Calculations on CsCl-type CeTe with r2SCAN+rVV10 yield an unscreened plasma frequency of 2.56 eV, a Fermi velocity v$_{F}$ (rms) of 3.46 ×10⁵ m/s, a figure of merit ρ$_{0λ}$ of 28.7 ×10⁻¹⁶ Ω m² and a spin polarization of the current of 24 %.

Calculations on Sc$_{2}$AsSe (space group Pmmn) with DFT-r2SCAN yield an unscreened plasma frequency of 4.09 eV, a Fermi velocity v$_{F}$ (rms) of 5.97 ×10⁵ m/s, a figure of merit ρ$_{0λ}$ of 18.2 ×10⁻¹⁶ Ω m², a ħω_p,min of 3.25 eV, a maximum plasma energy ħω_p of 4.79 eV and a ρλ product along the best axis of 14.0 ×10⁻¹⁶ Ω m².

With DFT-r2SCAN, we obtain for Y$_{3}$Rh$_{3}$Ga$_{8}$ (space group Immm) an unscreened plasma frequency of 3.05 eV, a Fermi velocity v$_{F}$ (rms) of 3.49 ×10⁵ m/s, a figure of merit ρ$_{0λ}$ of 20.7 ×10⁻¹⁶ Ω m², a ħω_p,min of 2.27 eV, a maximum plasma energy ħω_p of 3.49 eV and a ρλ product along the best axis of 16.7 ×10⁻¹⁶ Ω m².

Calculations on MgMnGe (space group P4/nmm) with DFT-r2SCAN yield an unscreened plasma frequency of 1.87 eV, a Fermi velocity v$_{F}$ (rms) of 2.85 ×10⁵ m/s, a figure of merit ρ$_{0λ}$ of 42.4 ×10⁻¹⁶ Ω m², a ħω_p,min of 1.73 eV, a maximum plasma energy ħω_p of 1.94 eV and a ρλ product along the best axis of 42.2 ×10⁻¹⁶ Ω m².

Calculations on Sc$_{6}$ZnIn (space group P4/mmm) with DFT-r2SCAN yield an unscreened plasma frequency of 2.45 eV, a Fermi velocity v$_{F}$ (rms) of 2.51 ×10⁵ m/s, a figure of merit ρ$_{0λ}$ of 23.4 ×10⁻¹⁶ Ω m², a ħω_p,min of 2.28 eV, a maximum plasma energy ħω_p of 2.52 eV and a ρλ product along the best axis of 21.9 ×10⁻¹⁶ Ω m².

With r2SCAN+rVV10, we obtain for La2YSe4 (space group Cmcm) an unscreened plasma frequency of 2.08 eV, a Fermi velocity v$_{F}$ (rms) of 3.32 ×10⁵ m/s, a figure of merit ρ$_{0λ}$ of 43.9 ×10⁻¹⁶ Ω m², a ħω_p,min of 1.03 eV, a maximum plasma energy ħω_p of 3.01 eV and a ρλ product along the best axis of 24.4 ×10⁻¹⁶ Ω m².

Calculations on SnTe$_{5}$ (space group P2/m) with r2SCAN+rVV10 yield an unscreened plasma frequency of 4.32 eV, a Fermi velocity v$_{F}$ (rms) of 7.56 ×10⁵ m/s, a figure of merit ρ$_{0λ}$ of 21.3 ×10⁻¹⁶ Ω m², a ħω_p,min of 3.75 eV, a maximum plasma energy ħω_p of 4.96 eV and a ρλ product along the best axis of 16.7 ×10⁻¹⁶ Ω m².

Calculations on Cu$_{2}$Ti$_{3}$V(PO$_{4}$)$_{6}$ (space group P1) with r2SCAN+U yield an unscreened plasma frequency of 0.24 eV, a Fermi velocity v$_{F}$ (rms) of 0.34 ×10⁵ m/s, a figure of merit ρ$_{0λ}$ of 320 ×10⁻¹⁶ Ω m², a ħω_p,min of 0.11 eV, a maximum plasma energy ħω_p of 0.36 eV and a ρλ product along the best axis of 145 ×10⁻¹⁶ Ω m².

Calculations on FeCoB2 (space group Pmc21) with DFT-r2SCAN yield an unscreened plasma frequency of 1.73 eV, a Fermi velocity v$_{F}$ (rms) of 1.72 ×10⁵ m/s, a figure of merit ρ$_{0λ}$ of 29.8 ×10⁻¹⁶ Ω m², a ħω_p,min of 1.00 eV, a maximum plasma energy ħω_p of 2.14 eV and a ρλ product along the best axis of 19.4 ×10⁻¹⁶ Ω m².

With DFT-r2SCAN, we obtain for Ti$_{4}$Rh$_{3}$ (space group R$\bar{3}$) an unscreened plasma frequency of 2.88 eV, a Fermi velocity v$_{F}$ (rms) of 2.33 ×10⁵ m/s, a figure of merit ρ$_{0λ}$ of 15.2 ×10⁻¹⁶ Ω m², a ħω_p,min of 2.61 eV, a maximum plasma energy ħω_p of 3.36 eV and a ρλ product along the best axis of 11.8 ×10⁻¹⁶ Ω m².

With DFT-r2SCAN, we obtain for Li$_{4}$Mg$_{2}$HgGa (space group P$\bar{4}$m2) an unscreened plasma frequency of 5.99 eV, a Fermi velocity v$_{F}$ (rms) of 9.12 ×10⁵ m/s, a figure of merit ρ$_{0λ}$ of 12.8 ×10⁻¹⁶ Ω m², a ħω_p,min of 5.51 eV, a maximum plasma energy ħω_p of 6.22 eV and a ρλ product along the best axis of 11.8 ×10⁻¹⁶ Ω m².

With r2SCAN+rVV10, we obtain for PtTe$_{2}$I (space group C2/m) an unscreened plasma frequency of 4.37 eV, a Fermi velocity v$_{F}$ (rms) of 6.83 ×10⁵ m/s, a figure of merit ρ$_{0λ}$ of 18.7 ×10⁻¹⁶ Ω m², a ħω_p,min of 3.98 eV, a maximum plasma energy ħω_p of 4.59 eV and a ρλ product along the best axis of 17.2 ×10⁻¹⁶ Ω m².

With DFT-r2SCAN, we obtain for Ca2MgAg3Sn4 (space group P-4m2) an unscreened plasma frequency of 4.42 eV, a Fermi velocity v$_{F}$ (rms) of 7.73 ×10⁵ m/s, a figure of merit ρ$_{0λ}$ of 20.5 ×10⁻¹⁶ Ω m², a ħω_p,min of 1.87 eV, a maximum plasma energy ħω_p of 5.25 eV and a ρλ product along the best axis of 14.7 ×10⁻¹⁶ Ω m².

Calculations on AgZn4Ga5 (space group C2/m) with DFT-r2SCAN yield an unscreened plasma frequency of 7.88 eV, a Fermi velocity v$_{F}$ (rms) of 11.4 ×10⁵ m/s, a figure of merit ρ$_{0λ}$ of 9.59 ×10⁻¹⁶ Ω m², a ħω_p,min of 6.76 eV, a maximum plasma energy ħω_p of 8.69 eV and a ρλ product along the best axis of 8.23 ×10⁻¹⁶ Ω m².

Calculations on Ni$_{9}$Pt$_{2}$Cu (space group P4/mmm) with DFT-r2SCAN yield an unscreened plasma frequency of 5.58 eV, a Fermi velocity v$_{F}$ (rms) of 3.63 ×10⁵ m/s, a figure of merit ρ$_{0λ}$ of 7.73 ×10⁻¹⁶ Ω m², a ħω_p,min of 5.57 eV, a maximum plasma energy ħω_p of 5.58 eV and a ρλ product along the best axis of 7.60 ×10⁻¹⁶ Ω m².

Calculations on Mg$_{3}$Pt$_{2}$Al (space group Fd$\bar{3}$m) with DFT-r2SCAN yield an unscreened plasma frequency of 4.20 eV, a Fermi velocity v$_{F}$ (rms) of 6.11 ×10⁵ m/s and a figure of merit ρ$_{0λ}$ of 18.0 ×10⁻¹⁶ Ω m².

Calculations on La$_{4}$Bi$_{2}$Te (space group I$\bar{4}$2d) with r2SCAN+rVV10 yield an unscreened plasma frequency of 1.68 eV, a Fermi velocity v$_{F}$ (rms) of 1.89 ×10⁵ m/s, a figure of merit ρ$_{0λ}$ of 34.7 ×10⁻¹⁶ Ω m², a ħω_p,min of 1.63 eV, a maximum plasma energy ħω_p of 1.78 eV and a ρλ product along the best axis of 32.3 ×10⁻¹⁶ Ω m².

Calculations on VPd$_{2}$Pt$_{6}$ (space group C2/m) with DFT-r2SCAN yield an unscreened plasma frequency of 3.99 eV, a Fermi velocity v$_{F}$ (rms) of 2.91 ×10⁵ m/s, a figure of merit ρ$_{0λ}$ of 10.5 ×10⁻¹⁶ Ω m², a ħω_p,min of 3.06 eV, a maximum plasma energy ħω_p of 4.78 eV and a ρλ product along the best axis of 8.08 ×10⁻¹⁶ Ω m².

With DFT-r2SCAN, we obtain for La$_{5}$AgAu$_{4}$ (space group P4/mmm) an unscreened plasma frequency of 4.96 eV, a Fermi velocity v$_{F}$ (rms) of 5.81 ×10⁵ m/s, a figure of merit ρ$_{0λ}$ of 12.5 ×10⁻¹⁶ Ω m², a ħω_p,min of 4.44 eV, a maximum plasma energy ħω_p of 5.20 eV and a ρλ product along the best axis of 11.5 ×10⁻¹⁶ Ω m².

Calculations on Ba2Pd5Ga4 (space group Fmmm) with DFT-r2SCAN yield an unscreened plasma frequency of 2.51 eV, a Fermi velocity v$_{F}$ (rms) of 3.14 ×10⁵ m/s, a figure of merit ρ$_{0λ}$ of 27.2 ×10⁻¹⁶ Ω m², a ħω_p,min of 2.21 eV, a maximum plasma energy ħω_p of 2.93 eV and a ρλ product along the best axis of 20.9 ×10⁻¹⁶ Ω m².

Calculations on Ca$_{4}$GaP (space group P4/mmm) with DFT-r2SCAN yield an unscreened plasma frequency of 1.08 eV, a Fermi velocity v$_{F}$ (rms) of 2.07 ×10⁵ m/s, a figure of merit ρ$_{0λ}$ of 104 ×10⁻¹⁶ Ω m², a ħω_p,min of 1.04 eV, a maximum plasma energy ħω_p of 1.17 eV and a ρλ product along the best axis of 95.3 ×10⁻¹⁶ Ω m².

With DFT-r2SCAN, we obtain for ScZrAu (space group Cmcm) an unscreened plasma frequency of 3.09 eV, a Fermi velocity v$_{F}$ (rms) of 3.13 ×10⁵ m/s, a figure of merit ρ$_{0λ}$ of 17.7 ×10⁻¹⁶ Ω m², a ħω_p,min of 2.50 eV, a maximum plasma energy ħω_p of 3.55 eV and a ρλ product along the best axis of 15.0 ×10⁻¹⁶ Ω m².

With DFT-r2SCAN, we obtain for LaRh$_{6}$As$_{4}$ (space group P$\bar{6}$m2) an unscreened plasma frequency of 2.73 eV, a Fermi velocity v$_{F}$ (rms) of 2.90 ×10⁵ m/s, a figure of merit ρ$_{0λ}$ of 21.0 ×10⁻¹⁶ Ω m², a ħω_p,min of 2.59 eV, a maximum plasma energy ħω_p of 2.98 eV and a ρλ product along the best axis of 18.4 ×10⁻¹⁶ Ω m².

Calculations on Y$_{2}$HfAs$_{3}$ (space group I4/mmm) with DFT-r2SCAN yield an unscreened plasma frequency of 4.28 eV, a Fermi velocity v$_{F}$ (rms) of 7.92 ×10⁵ m/s, a figure of merit ρ$_{0λ}$ of 21.9 ×10⁻¹⁶ Ω m², a ħω_p,min of 4.20 eV, a maximum plasma energy ħω_p of 4.43 eV and a ρλ product along the best axis of 21.5 ×10⁻¹⁶ Ω m².

With DFT-r2SCAN, we obtain for Li$_{2}$Mg$_{2}$RhPdZn$_{2}$ (space group P$\bar{4}$m2) an unscreened plasma frequency of 6.51 eV, a Fermi velocity v$_{F}$ (rms) of 8.62 ×10⁵ m/s, a figure of merit ρ$_{0λ}$ of 10.4 ×10⁻¹⁶ Ω m², a ħω_p,min of 6.26 eV, a maximum plasma energy ħω_p of 6.63 eV and a ρλ product along the best axis of 10.0 ×10⁻¹⁶ Ω m².

Calculations on Sc$_{12}$C$_{5}$O (space group C2/m) with DFT-r2SCAN yield an unscreened plasma frequency of 1.89 eV, a Fermi velocity v$_{F}$ (rms) of 2.27 ×10⁵ m/s, a figure of merit ρ$_{0λ}$ of 34.4 ×10⁻¹⁶ Ω m², a ħω_p,min of 0.81 eV, a maximum plasma energy ħω_p of 2.26 eV and a ρλ product along the best axis of 24.5 ×10⁻¹⁶ Ω m².

Calculations on Y$_{3}$Ru$_{2}$Pd (space group P4/mmm) with DFT-r2SCAN yield an unscreened plasma frequency of 4.56 eV, a Fermi velocity v$_{F}$ (rms) of 6.38 ×10⁵ m/s, a figure of merit ρ$_{0λ}$ of 16.2 ×10⁻¹⁶ Ω m², a ħω_p,min of 4.21 eV, a maximum plasma energy ħω_p of 5.19 eV and a ρλ product along the best axis of 13.8 ×10⁻¹⁶ Ω m².

Calculations on TaW$_{2}$Se$_{2}$S$_{4}$ (space group P3m1) with r2SCAN+rVV10 yield an unscreened plasma frequency of 1.38 eV, a Fermi velocity v$_{F}$ (rms) of 3.36 ×10⁵ m/s, a figure of merit ρ$_{0λ}$ of 88.4 ×10⁻¹⁶ Ω m², a ħω_p,min of 0.12 eV, a maximum plasma energy ħω_p of 1.69 eV and a ρλ product along the best axis of 59.2 ×10⁻¹⁶ Ω m².

Calculations on Sc$_{2}$Cu$_{3}$Ag (space group P4mm) with DFT-r2SCAN yield an unscreened plasma frequency of 4.17 eV, a Fermi velocity v$_{F}$ (rms) of 5.41 ×10⁵ m/s, a figure of merit ρ$_{0λ}$ of 16.0 ×10⁻¹⁶ Ω m², a ħω_p,min of 3.49 eV, a maximum plasma energy ħω_p of 4.47 eV and a ρλ product along the best axis of 14.1 ×10⁻¹⁶ Ω m².

With DFT-r2SCAN, we obtain for HfZr$_{4}$ (space group Imma) an unscreened plasma frequency of 3.67 eV, a Fermi velocity v$_{F}$ (rms) of 3.37 ×10⁵ m/s, a figure of merit ρ$_{0λ}$ of 13.1 ×10⁻¹⁶ Ω m², a ħω_p,min of 3.26 eV, a maximum plasma energy ħω_p of 3.92 eV and a ρλ product along the best axis of 11.8 ×10⁻¹⁶ Ω m².

With DFT-r2SCAN, we obtain for La8Ga2Al (space group Immm) an unscreened plasma frequency of 2.39 eV, a Fermi velocity v$_{F}$ (rms) of 2.42 ×10⁵ m/s, a figure of merit ρ$_{0λ}$ of 22.8 ×10⁻¹⁶ Ω m², a ħω_p,min of 2.26 eV, a maximum plasma energy ħω_p of 2.50 eV and a ρλ product along the best axis of 21.9 ×10⁻¹⁶ Ω m².

With DFT-r2SCAN, we obtain for Ti$_{2}$PdAu$_{2}$ (space group Cmcm) an unscreened plasma frequency of 2.88 eV, a Fermi velocity v$_{F}$ (rms) of 3.18 ×10⁵ m/s, a figure of merit ρ$_{0λ}$ of 20.2 ×10⁻¹⁶ Ω m², a ħω_p,min of 2.77 eV, a maximum plasma energy ħω_p of 2.95 eV and a ρλ product along the best axis of 17.1 ×10⁻¹⁶ Ω m².